Simulation summary

formula	space group	theory	remark	K_0 [GPa]	experimental value
CsKRb2Te2	P-3m1	PET-OMAD-S+D3(BJ) (machine-learned potential)	-	18	-
RbLiMgO2	C2/m	GGA-PBEsol	-	56	-
LiTiIrSn	F-43m	AM05	-	158	-
TiNbAl2	P4/mmm	r2SCAN meta-GGA	-	139	-
Ag2CuGeTe4	I-42m	PET-OMat-S (machine-learned potential)	-	44	-
Y3Ni2Ag	P4/mmm	PET-OMat-S (machine-learned potential)	-	76	-
Na2AgF3	Immm	SevenNet-l3i5+D3(BJ) (machine-learned potential)	-	53	-
MnRuCoAl	F-43m	HSE06 hybrid DFT	doubtful	131	-
TaTiGe	I4/mmm	SevenNet-l3i5 (machine-learned potential)	-	188	-
Sr3GaO	Pm-3m	GGA-PBEsol	-	43	-
SnPb3Te4	Pm-3m	PET-OMAD-S (machine-learned potential)	-	44	-
ScZr2N	Cmmm	GGA-PBEsol	-	110	-
MgHfF6	R-3	HSE06 hybrid DFT	-	72	-
RbAgCdTe2	I-4m2	PET-MAD-S 1.6+D3(BJ) (machine-learned potential)	-	25	-
MgTlO6I	P312	GGA-PBEsol	-	123	-
ordered Ga0.5Al0.5BN2	Pm	r2SCAN meta-GGA	-	270	-
Zr5W	C2/m	MACE-MPA-0 (machine-learned potential)	-	97	-
ordered MgS0.25Se0.5Te0.25	Pmm2	DFT-LDA	-	50	-
VB2	R-3m	GGA-PBEsol	-	252	VB2 (P6/mmm): bulk modulus 322 GPa
LuTeF	R-3m	PET-MAD-S 1.6 (machine-learned potential)	-	65	-
Ba3AlO4F	I4/mcm	GGA-PBEsol	-	88	-
VCu2Al	Fm-3m	GGA-PBEsol	-	154	-
Rb2Li2PtO4	C2/m	GGA-PBEsol	-	75	-
InAl2P2Sb	I-4m2	PET-OMat-S (machine-learned potential)	-	61	-